Simulation summary

Neutral O in an interstitial position (O_i) in NbSeTe (space group P-6m2, No. 187) (24-atom cell, chemical potentials of the pure elements) was studied in MACE-MPA-0 (machine-learned potential) (remark: doubtful: it includes the strain energy of another functional's geometry), where its formation enthalpy equals -1.9 eV.